Computed values

| Crystal | Space group | Case | Method | Surface energy [J/m²] |
|---|---|---|---|---|
| Ti3Ru4Si | R-3m, No. 166 | (01-18) surface | r2SCAN meta-GGA | 2.75 |